## TlOBr in #59, with the lattice vectors of TlOCl
r2SCAN+D3(BJ) results
Voigt–Reuss–Hill shear modulus: 18.56 GPa
Hill-averaged Young's modulus: 50.54 GPa
Poisson's ratio (Voigt–Reuss–Hill average): 0.362